Simulation summary

beryllium oxide (BeO) in P4$_2$/mnm, -2% biaxial strain in the (001) plane by PBEsol => static k value 7 [lab value: unstrained BeO (P63mc): static permittivity = 6.6 (at 10 GHz)]